Calculated properties

DFT (PBEsol) predicts that BiCa4Te2Cl in I4/mmm has a minimum optical phonon frequency ω_min at the Γ point (imaginary modes negative) of 34.69 cm^-1. PBEsol+D3 gives AlSe in R-3m a minimum optical phonon frequency ω_min at the Γ point (imaginary modes negative) of 62.57 cm^-1. DFT (PBEsol) gives Cd2PbS2Se in P1 a minimum optical phonon frequency ω_min at the Γ point (imaginary modes negative) of 31.97 cm^-1. PET-OMAD-S (machine-learned potential) predicts that In5As2Sb3 in R3m (biaxial ε∥ = +1.5%, (11-20) plane) has a minimum optical phonon frequency ω_min at the Γ point (imaginary modes negative) of 26.37 cm^-1. SevenNet-0 (machine-learned potential) predicts that GaAgZr in C2/m has a minimum optical phonon frequency ω_min at the Γ point (imaginary modes negative) of 77.25 cm^-1. r2SCAN meta-GGA gives Al3Ga3P2Sb4 in P3m1 (+0.75% uniaxial strain parallel to [11-20]) a minimum optical phonon frequency ω_min at the Γ point (imaginary modes negative) of 32.88 cm^-1. r2SCAN meta-GGA gives Ga7P2N2Sb3 in R3m a minimum optical phonon frequency ω_min at the Γ point (imaginary modes negative) of 28.37 cm^-1. HSE06 hybrid DFT gives Sc2AsO2 in I4/mmm a minimum optical phonon frequency ω_min at the Γ point (imaginary modes negative) of 47.76 cm^-1. AM05 predicts that PdGeTe in F-43m has a minimum optical phonon frequency ω_min at the Γ point (imaginary modes negative) of 113.1 cm^-1. HSE06 hybrid DFT gives Cs2SeF2Cl4 in I4/mmm a minimum optical phonon frequency ω_min at the Γ point (imaginary modes negative) of -28.55 cm^-1. MACE-MPA-0+D3(BJ) (machine-learned potential) gives sanmartinite (zinc tungsten oxide) (-1% uniaxial strain parallel to [010]) a minimum optical phonon frequency ω_min at the Γ point (imaginary modes negative) of 99.19 cm^-1. DFT (PBEsol) predicts that AgAl3As2Te2 in P-4m2 (+0.8% biaxial strain in the (100) plane) has a minimum optical phonon frequency ω_min at the Γ point (imaginary modes negative) of 32.36 cm^-1.